Computed values

VCoRu2 [P4/mmm]
functional: r²SCAN
electrons per atom (filled shells, V 3d): 3.8
band centre from the Fermi level (filled shells, V 3d): -2.30 eV
electrons per atom (filled shells, Co 3d): 7.7
band centre from the Fermi level (filled shells, Co 3d): -2.31 eV
electrons per atom (filled shells, Ru 4d): 7.3
band centre from the Fermi level (filled shells, Ru 4d): -3.05 eV

HfRhZn11 [C2/m]
functional: r²SCAN
electrons per atom (filled shells, Hf 5d): 3.7
band centre from the Fermi level (filled shells, Hf 5d): -2.08 eV
electrons per atom (filled shells, Rh 4d): 8.8
band centre from the Fermi level (filled shells, Rh 4d): -2.69 eV
electrons per atom (filled shells, Zn 3d): 10
band centre from the Fermi level (filled shells, Zn 3d): -7.74 eV

Ga2LuPd [Cmcm]
functional: r²SCAN
electrons per atom (filled shells, Ga 4s): 1.0
band centre from the Fermi level (filled shells, Ga 4s): -6.87 eV
electrons per atom (filled shells, Ga 4p): 2.3
band centre from the Fermi level (filled shells, Ga 4p): -3.12 eV

Ni(VO)2(PO4)2 [P21/c]
functional: r2SCAN+U
electrons per atom (filled shells, Ni 3d): 8.2
band centre from the valence band top (filled shells, Ni 3d): -3.63 eV
electrons per atom (filled shells, V 3d): 2.9
band centre from the valence band top (filled shells, V 3d): -3.61 eV
electrons per atom (filled shells, P 3p): 1.0
band centre from the valence band top (filled shells, P 3p): -6.47 eV